Calculated properties

r²SCAN run on Fe-Pd compound FePd3 [P63/mmc], point defect B_i^0, 24 atoms/cell finished: maximum host-atom displacement = 0.121 Å